Simulation summary

Na2MgRuH6 [Fm-3m] | r²SCAN | theoretical density: 3.09 g/cm^3 | decomposition energy ΔE_d (compound minus competing phases): 61 meV atom⁻¹ | cohesive energy per atom: 2.73 eV atom⁻¹
PbUO4 [Pbcm] | DD-r2SCANH with spin-orbit coupling | calculated E_gap: 3.07 eV
RbTaMoSe2S2 [Pmm2, #25] | HSE06 | calculated smallest valence-to-conduction band separation at the same k-point: 1.84 eV | calculated band gap including spin-orbit coupling: 1.59 eV
Rb2Ag2Cu2TiWS8 [Pma2, #28] | r²SCAN (remark: the magnetic order is undecided) | maximum on-site magnetic moment: 0.16 μ_B | μ_0M: 0.01 T | modulus of the electron spin polarization P(E_F): 26 % | energy advantage of parallel spin alignment over the best alternative arrangement: 0.0 meV per magnetic atom
Ba2SiS3F2 [Pnma, #62], (111) slab | r2SCAN+rVV10 | surface energy: 0.58 J m-2
NaDyO2 [Fd-3m, #227] | r2SCAN+rVV10 | electron density-of-states effective mass: 1.11 mₑ | valence-band DOS effective mass: 15.21 mₑ | minimum interband spacing to the next-higher band over near-edge electron states: 0.00 eV | lightest principal electron mass: 0.70 mₑ | effective electron mass m_n* in the direction of largest mass: 0.70 mₑ | energy separation between the CBM and the opposite-spin conduction band edge: 0.00 eV
Ca3MgCdO5 [Cm, #8] | r²SCAN | vertical energy spacing from the valence band edge to the next band below: 0.42 eV | minimum VB1–VB2 splitting over states near the VBM: 0.25 eV | energy separation between the VBM and the opposite-spin valence band edge: 0.00 eV
Mg2Pd2Ga [P4/mbm, #127] | a learned potential, on a structure that the potential relaxed and DFT didn't | volume after relaxation with a machine-learning interatomic potential instead of DFT: 16.81 Å³ per atom | formation energy from a machine-learning potential on its own relaxed structure without DFT relaxation: -0.614 eV atom⁻¹ | ML-potential decomposition energy (negative if stable, structure relaxed by the potential and not by DFT): 62 meV atom⁻¹
Chevrel-phase Mo3Te4 | r2SCAN+rVV10 | ΔE_f: -0.29 eV atom⁻¹
Fe4BAs2 [I4/mcm, #140] | r²SCAN | incompressibility: 121 GPa
schiavinatoite (NbBO4), (101) slab | r2SCAN+rVV10 | depth of the valence band maximum below the vacuum level in semilocal DFT: 7.33 eV | EA (semi-local DFT): 4.17 eV
PbBiScO6 [P42nm, #102] | r2SCAN+rVV10 | volume per atom: 13.2 Å³ per atom
NaNi2Pt4Au3 [R-3m, #166] | r²SCAN | maximum on-site magnetic moment: 1.22 μ_B | μ_0M: 0.00 T | modulus of the electron spin polarization P(E_F): 0.00 % | energy advantage of parallel spin alignment over the best alternative arrangement: -4 meV per magnetic atom
NiInRh2O6 [R3, #146] | r²SCAN | theoretical density: 7.28 g/cm^3 | decomposition energy ΔE_d (compound minus competing phases): 63 meV atom⁻¹ | cohesive energy per atom: 4.64 eV atom⁻¹ | density of states at the Fermi energy: 0.46 per eV per atom
CrTi3O8 [Cmmm, #65] | HSE06 | calculated E_gap: 1.87 eV
η-Fe5Si3, (0001) slab | r²SCAN | work function: 3.98 eV
Na4InO [F-43m, #216], (110) slab | r²SCAN | surface energy: 0.23 J m-2
Zr5N6 [P-3m1, #164], compare: mixture | LDA | LDA equilibrium volume: 11.76 Å³ per atom | LDA-calculated formation enthalpy ΔH_f at 0 K: -1.919 eV atom⁻¹
Cs2TlAgCl6 [Fm-3m], (110) surface | r2SCAN+rVV10 | surface energy: 0.31 J m-2
Pd30Rh6Te23 [P1, #1], (001) slab | r²SCAN (remark: on the Pd3RhTe4 side of (001), next to Rh) | dissociation barrier of adsorbed H2S (r2SCAN): 0.50 eV | adsorption energy ΔE_ads of H2S dissociated into neighboring fragments, calculated with r2SCAN: -0.76 eV | transition-state (TS) energy for H2S splitting at the r2SCAN level: -0.4 eV
PbBi4Ge5O18 [P1, #1] | r2SCANh | calculated smallest valence-to-conduction band separation at the same k-point: 3.26 eV | calculated band gap including spin-orbit coupling: 3.21 eV | theoretical density: 6.61 g/cm^3 | decomposition energy ΔE_d (compound minus competing phases): 57 meV atom⁻¹
Ba2P2S6 [P21/c, #14] | r²SCAN | rigidity modulus: 13 GPa | Young's modulus (Y): 34 GPa
MgRuSi [P4/nmm, #129] | r²SCAN | volume per atom: 16.7 Å³ per atom
Hg2Br3F [C2/m, #12] | HSE06 | calculated smallest valence-to-conduction band separation at the same k-point: 3.47 eV | calculated band gap including spin-orbit coupling: 3.19 eV